Computed values

Q: What does HISS give for an O vacancy near the interface of SiO2 on 4H-SiC(11-20) (2.2 Å into the amorphous SiO2 from interface 2, at a site bonded to 2 Si) (remark: one site in one model; shallow levels aren't counted)?
A: The energetically favored charge state across the whole 4H-SiC bandgap is 0.00 e.